First-principles data

compound & case & method & remark & result \\
\hline
Pnma YScO3(001) on P-6m2 WC(10-11) & - & r²SCAN+rVV10 & an idealized interface; this method failed its lab check & clamped-ion inverse interface capacitance -0.9 m²/F; clamped-ion equivalent oxide thickness change ΔEOT -0.3 Å \\
trigonal MgO2H2(0001)/tetragonal MgAs4(100) stack & - & r²SCAN+rVV10 with HSE06 band edges & - & valence band step from MgAs4 to MgO2H2 -3.38 eV; conduction band step from MgAs4 to MgO2H2 1.76 eV \\
S-on-As substitutional defect at the interface of In0.5Al0.5As on (001)-oriented In0.5Ga0.5As & 1.44×10¹⁴ atoms/cm² & r²SCAN & - & energy of segregation to the interface from within In0.5Ga0.5As 0.02 eV; energy of segregation to the interface from within In0.5Al0.5As -0.06 eV; site-energy difference ΔE (In0.5Al0.5As interior − In0.5Ga0.5As interior) 0.08 eV \\
I4/mcm TiSb2(110) on R-3m B13C2(0001) & - & r²SCAN+rVV10 & - & interfacial work of separation 3.09 J m⁻²; minimum distance across the interface d_min 2.22 Å; CPD -0.67 eV \\
TaNi2/O-terminated diamond(001) interface & - & r²SCAN with HSE06 band edges & this method failed its lab check & Schottky barrier to the conduction band 3.65 eV; Schottky barrier to the valence band 1.64 eV \\
tetragonal InGaAs2(100) [zincblende (110)]/tetragonal AlInP2(112) [zincblende (110)] stack, coincidence cell 4 & - & HSE & not checked against measurements & valence band step from AlInP2 to InGaAs2 0.77 eV; conduction band step from AlInP2 to InGaAs2 -0.82 eV \\
bcc Ta(110) on rhombohedral LiNbO3(11-20) & - & r²SCAN+rVV10 & - & minimum distance across the interface d_min 1.93 Å; potential step due to the interface dipole 0.76 eV \\
NiAl(110) on a baddeleyite-type HfO2(111) substrate & - & r²SCAN+rVV10 & - & separation between the metal and substrate slabs 1.71 Å \\
Mo(110) on WO3(−101) (monoclinic tungsten trioxide structure) & - & r²SCAN+rVV10 with HSE06 band edges & - & Schottky barrier to the conduction band 0.00 eV \\
ZnTe/MgS0.25Se0.75 on MgSe(001) & - & HSE06 with spin–orbit coupling & - & conduction band step from ZnTe to MgS0.25Se0.75 -0.398 eV; valence band step from MgS0.25Se0.75 to ZnTe 1.958 eV; theoretical bandgap of ZnTe 2.019 eV; theoretical bandgap of MgS0.25Se0.75 3.580 eV \\
hexagonal Sc5Ge3(0001) on CsCl-type HoHg(111) & - & r²SCAN+rVV10 & - & interfacial work of separation 2.10 J m⁻²; minimum distance across the interface d_min 2.78 Å; CPD -0.36 eV \\
TiSi2(010) (Cmcm) on rhombohedral Sb2TeSe2(0001) & - & r²SCAN+rVV10 & this method failed a lab check: work of separation & interfacial work of separation 1.34 J m⁻² \\
monoclinic La2Si2O7(001) on hexagonal WC(10-10) & - & r²SCAN+rVV10 & an idealized interface; this method failed its lab check & clamped-ion inverse interface capacitance 6.1 m²/F; clamped-ion equivalent oxide thickness change ΔEOT 2.1 Å \\
junction between PbHf0.75Sn0.25O3 and PbZr0.5Hf0.5O3, strained to BaZrO3 (001) & - & a dielectric-dependent hybrid with spin–orbit coupling & - & valence band step from PbZr0.5Hf0.5O3 to PbHf0.75Sn0.25O3 -0.129 eV; theoretical bandgap of PbHf0.75Sn0.25O3 3.086 eV; theoretical bandgap of PbZr0.5Hf0.5O3 2.946 eV \\
ZrC/GaAs(001) interface & - & r²SCAN with HSE06 band edges & this method failed a lab check: a barrier's change between two contacts on one III–V crystal; this method failed a lab check: a barrier's change between two nitrides or other such compounds on Si or Ge & Schottky barrier to the conduction band 0.12 eV; Schottky barrier to the valence band 1.10 eV \\
I-42d CdSnP2(110) on I-42d ZnSnAs2(110) & - & r²SCAN+rVV10 with dielectric-dependent hybrid r²SCAN band edges & not checked against measurements & valence band step from ZnSnAs2 to CdSnP2 -0.43 eV; conduction band step from ZnSnAs2 to CdSnP2 0.23 eV \\